First-principles data

zinc-blende SiC, P(i), charge +1
functional: DFT-HSE06
remark: from a small supercell, whose images affect the defect strongly
on-site force constant of P (softest direction): 16.6 eV/Å²
on-site force constant of P (intermediate direction): 25.1 eV/Å²
on-site force constant of P (stiffest direction): 28.7 eV/Å²